Computed values

double perovskite CoNbO$_{6}$Sr$_{2}$ (No. 225), Zn-for-Co substitution (Zn$_{Co}$), on 1 of 4 sublattice sites by GGA-PBEsol => net spin moment of the cell 1 μB, largest spin moment on one atom 0.231 μB
ZnO (F-43m), As substituting for O, 1 in 16 by MVS => net spin moment of the cell 1 μB, largest spin moment on one atom 0.267 μB
β-B$_{3}$Si, Be-for-B substitution (Be$_{B}$) (site 1 of 4), on 1 of 48 sublattice sites by r²SCAN => net spin moment of the cell 0.999 μB, largest spin moment on one atom 0.090 μB
γ-GeMg$_{2}$O$_{4}$, Cu-for-Ge substitution (Cu$_{Ge}$), on 1 of 8 sublattice sites by GGA-PBEsol => net spin moment of the cell 3 μB, largest spin moment on one atom 1.017 μB
AlO$_{3}$Sc perovskite (No. 62), Ta-for-Al substitution (Ta$_{Al}$), on 1 of 8 sublattice sites by r²SCAN => net spin moment of the cell 2 μB
SnGe12Si3 (P3m1), As substituting for Si (site 2 of 3), 1 in 9 by r²SCAN (remark: doubtful) => net spin moment of the cell 0.359 μB, largest spin moment on one atom 0.029 μB
F$_{6}$KP (No. 148), O-for-F substitution (O$_{F}$), 16.7% O doping by TASK => net spin moment of the cell 1 μB, largest spin moment on one atom 0.778 μB
orthorhombic Se$_{2}$Si, Mn-for-Si substitution (Mn$_{Si}$), on 1 of 12 sublattice sites by BEEF-vdW (remark: doubtful: it relaxed to a cell whose proportions differ from the given one's by over 8%) => net spin moment of the cell 3.001 μB, largest spin moment on one atom 3.029 μB
LiRh4GaO8 (F-43m), neutral Rh-on-Ga antisite, 56-atom cell by GGA-PBEsol => net spin moment of the cell 2 μB, largest spin moment on one atom 1.262 μB
Ga$_{2}$Te$_{5}$ (No. 87), Sc-for-Te substitution (Sc$_{Te}$) (3-fold site), on 1 of 20 sublattice sites by r²SCAN => net spin moment of the cell 1 μB, largest spin moment on one atom 0.301 μB
BaCu$_{2}$O$_{2}$ (No. 141), Zn-for-Cu substitution (Zn$_{Cu}$), on 1 of 12 sublattice sites by GGA-PBEsol (remark: doubtful: the moment doesn't fit the electron count, so bands are partly filled on this k-mesh) => net spin moment of the cell 0.555 μB, largest spin moment on one atom 0.057 μB
In5GaP5Sb (Pmm2), neutral P vacancy (site 4 of 5), 24-atom cell by r²SCAN+D3(BJ)-ATM (remark: doubtful) => net spin moment of the cell 0.481 μB, largest spin moment on one atom 0.052 μB